First-principles data

| compound | symmetry | system | theory | result |
|---|---|---|---|---|
| AlSiO3 | P-31m, #162 | vacant Si site (Va_Si) | r²SCAN with HSE06 band edges | number of unpaired electrons in the +1 charge state 1; number of unpaired electrons in the 0 charge state 2; number of unpaired electrons in the -1 charge state 1; number of unpaired electrons in the -2 charge state 0.00; number of unpaired electrons in the -3 charge state 1; number of unpaired electrons in the -4 charge state 0.00 |
| Sr6SnO8 | Fm-3m | F on O's site, site 24e at 0.21 0 0 | r²SCAN with HSE06 band edges | number of unpaired electrons in the +1 charge state 0.00; number of unpaired electrons in the 0 charge state 1; number of unpaired electrons in the -1 charge state 0.00 |